Crystal; Space group; Case; Functional; Result
tetragonal HfOSe; P4/nmm, tetragonal; -; r2SCAN; "mass density 10.25 g/cc; energy above the convex hull of competing phases 116 meV/atom; cohesive energy 6.47 eV/atom"
orthorhombic B4LuW5; Pmmm, orthorhombic; spin-paired calculation; r2SCAN; formation energy per atom -0.38 eV/atom
monoclinic BMgO10P3; C2, monoclinic; -; HSE06; computed band gap 6.89 eV
Ag2HgBr4; Fd-3m; -; r²SCAN+rVV10; computed band gap 0.81 eV
rhombohedral LuNaO2; R-3m, rhombohedral; -; DD-r²SCANH with spin-orbit coupling; computed band gap 7.10 eV
UIrO6; R-3; -; r²SCAN+U; "maximum magnetic moment on an individual atom 0.90 μB; net magnetization 0.00 T; spin polarization ratio at the Fermi energy (absolute value) 0.0 %; ferromagnetic stabilization energy relative to the lowest competing magnetic order -130 meV per magnetic atom"
trigonal LiMnTe2; P3_121, trigonal; -; r2SCAN; net magnetic moment μ 1.00 μB per atom
tetragonal H5MgRh2; I4mm, tetragonal; -; r2SCAN; "mass density 5.89 g/cc; cohesive energy 3.15 eV/atom; DOS at the Fermi level 0.13 per eV per atom"
trigonal F6LiV2; P-31c, trigonal; transition: Curie; r²SCAN+U fit to orders, mean field; T_C^MFA (total-energy mapping) 159 K
hexagonal TeTh; P6_3/mmc, hexagonal; -; r2SCAN; net magnetic moment μ 0.00 μB per atom
MnMoBr5; C2221; -; r²SCAN+U+rVV10; volume per atom 29.4 Å³ per atom
orthorhombic Ni6P; Cmcm, orthorhombic; -; PBE; net magnetic moment μ 0.00 μB per atom